At the r2SCAN level, WMo2SiN2 [No. 99] shows a formation enthalpy of -0.16 eV per atom.
According to r2SCAN, FeCo2InN [No. 123] (remark: doubtful) has a formation enthalpy of 0.00 eV per atom.